First-principles data

With PBE0-D3(BJ)//ωB97X-D3(BJ), we obtain for gaseous Co(NH2)(iPr-amd)⁺ (quintet, cation of: amido(N,N'-diisopropylacetamidinato)cobalt) (remark: the triplet is spin-contaminated, so the true gap may differ much; a ground state's spin is unsure) an electronic energy of the triplet relative to the quintet of 0.09 eV.